Computed values

| Crystal | Symmetry | Method | Remark | Result |
|---|---|---|---|---|
| La5AsSe4 | I4/mmm, #139 | r2SCAN+rVV10 | - | bulk modulus K 75 GPa |
| CdSnF6 | R-3 | r2SCAN+rVV10 | - | formation energy per atom -2.7 eV/atom |
| Ni12ZnSb3 | P4/mmm | r²SCAN | - | formation energy per atom -0.1 eV/atom |
| Al5Ba4SiAsO12 (1 0 1) surface | I-4, #82 | r²SCAN | may be polar | surface energy γ 1.1 J/m² |